MgCl₂·2H₂O(110) surface in C2/m
functional: r²SCAN+rVV10
γ_surf: 0.22 J m-2

Al₄BaLa₄Li₁₀O₂₀Si(10-1) surface in Cm
functional: DFT (r2SCAN)
γ_surf: 1.25 J m-2

TbCuSeS in P21/c, (11-1) surface
functional: DFT (r2SCAN)
γ_surf: 0.56 J m-2

CuGeS₇Tm₃(10-12) surface in P6₃
functional: DFT (r2SCAN)
γ_surf: 0.76 J m-2

CdMg₂S₃(110) surface in Cmc2₁
functional: r²SCAN+rVV10
γ_surf: 0.65 J m-2

Cd₄In₄IrLi₃Pd₄(100) surface in P-43m
functional: r²SCAN+rVV10
γ_surf: 1.33 J m-2

GeSiZr(021) surface in Cmcm
functional: DFT (PBEsol)
γ_surf: 1.42 J m-2

ordered In₀.₂Ga₀.₈Sb(010) surface in Cmc2₁
functional: DFT (r2SCAN)
γ_surf: 0.44 J m-2